According to r2SCAN, orthorhombic Sc-Mg-Pt compound ScMg3Pt4 (No. 51) has a hyperbolic window width ΔE of 0.00 eV, a C* of 9, a lightness L* of 85, a red–green coordinate a* of 0.00, a b* of 9 and a minimum ħω_p over polarizations of 5.15 eV.
At the r2SCAN+rVV10 level, Hg5Te4Se (R3m) shows a hyperbolic window width ΔE of 0.00 eV, a C* of 7, a lightness L* of 68, a red–green coordinate a* of 1, a b* of 7 and a fraction of incident solar radiation absorbed by a flat surface of 65 %.
According to r2SCAN, MgIr2Sn2 (P-3m1) has a hyperbolic window width ΔE of 0.00 eV, a C* of 9, a lightness L* of 73, a red–green coordinate a* of -3, a b* of -9 and a minimum ħω_p over polarizations of 4.31 eV.
At the r2SCAN level, tetragonal dysprosium scandium antimonide (DyScSb) (No. 129) shows a hyperbolic window width ΔE of 0.00 eV, a C* of 4, a lightness L* of 67, a red–green coordinate a* of 4, a b* of -1 and a minimum ħω_p over polarizations of 1.70 eV.
At the r2SCAN level, Mg2ZrN2 (P-3m1) shows a hyperbolic window width ΔE of 0.98 eV, a C* of 35, a lightness L* of 69, a red–green coordinate a* of 7, a b* of 35 and a minimum ħω_p over polarizations of 1.97 eV.